DFT results

Task: estimate the PET-OMAD, Reuss's bound at 300 K (on a structure that the potential relaxed and DFT didn't) result for L12 MgAl<sub>3</sub>.
Answer: Reuss bulk modulus at 300 K by a learned potential 50 GPa